First-principles data

Task: estimate the BEEF-vdW result for calcium metaniobate (CaNb2O6) (No. 12).
Answer: CBM effective mass 1.28 m_0

Task: estimate the optB88-vdW result for Pb3Zn2S5 (R3m).
Answer: CBM effective mass 0.22 m_0

Task: estimate the rMS-RPBEl result for ordered Cs0.5Rb0.5S (No. 44).
Answer: CBM effective mass 0.77 m_0

Task: estimate the DFT-LDA result for ordered In0.4Ga0.2Al0.4N (No. 119).
Answer: CBM effective mass 0.16 m_0

Task: estimate the r2SCAN meta-GGA result for Rb3Cr3Se2S4 (No. 1) (remark: doubtful).
Answer: CBM effective mass 0.54 m_0

Q: What does r2SCAN+SOC give for Pb4CaTe5 (I4/mmm)?
A: The CBM effective mass is 0.07 m_0.

Q: What does mTASK give for BeZn3S4 (No. 215)?
A: The CBM effective mass is 0.40 m_0.

Task: estimate the DFT-LDA result for LaScGeO5 (No. 15).
Answer: CBM effective mass 0.50 m_0

Q: What does MS2 give for Cu2CdI4 (I-42m)?
A: The CBM effective mass is 0.26 m_0.

Task: estimate the PBEsol+D3 result for ordered MgSn0.5Si0.5P2 (No. 82) (remark: doubtful).
Answer: CBM effective mass 0.53 m_0

Task: estimate the r2SCAN meta-GGA result for manganese orthovanadate (Mn3V2O8) (No. 2).
Answer: CBM effective mass 2.67 m_0

Task: estimate the DFT-LDA result for ordered Mo0.25W0.75S3 (No. 75).
Answer: CBM effective mass 0.38 m_0

Task: estimate the DFT (PBEsol) result for Al4N3P (No. 6).
Answer: CBM effective mass 0.25 m_0

Task: estimate the r2SCAN meta-GGA result for ordered CsLiTe0.75S0.25 (No. 107) (remark: doubtful).
Answer: CBM effective mass 0.74 m_0

Task: estimate the optB88-vdW result for CaAl2Se4 (I422) (remark: doubtful).
Answer: CBM effective mass 0.39 m_0

Task: estimate the DFT (PBEsol) result for gallium niobate (GaNbO4) (No. 109).
Answer: CBM effective mass 1.02 m_0

Q: What does HSE06 hybrid DFT give for PbZn3Se3Te (No. 160)?
A: The CBM effective mass is 0.60 m_0.

Q: What does DFT-LDA give for Cu2ZnI3Cl (Cm)?
A: The CBM effective mass is 0.24 m_0.

Q: What does r2SCAN meta-GGA give for SrCaSi (No. 131) (remark: doubtful)?
A: The CBM effective mass is 0.49 m_0.

Q: What does r2SCAN meta-GGA give for Pb3ZnSe2Te2 (No. 166) (remark: doubtful: the gap is so narrow that the bands may be inverted)?
A: The CBM effective mass is 0.16 m_0.

Task: estimate the DFT-LDA result for Na2HgCl2Br2 (No. 5).
Answer: CBM effective mass 0.38 m_0

Task: estimate the LMBJ result for Cs2CaTe2 (Ibam).
Answer: CBM effective mass 1.93 m_0

Q: What does AM05 give for barium diselenide (BaSe2) (No. 139) (remark: doubtful: it relaxed to a cell whose proportions differ from the given one's by over 8%)?
A: The CBM effective mass is 0.61 m_0.

Task: estimate the r2SCAN meta-GGA result for ScInAlN3 (No. 164).
Answer: CBM effective mass 0.47 m_0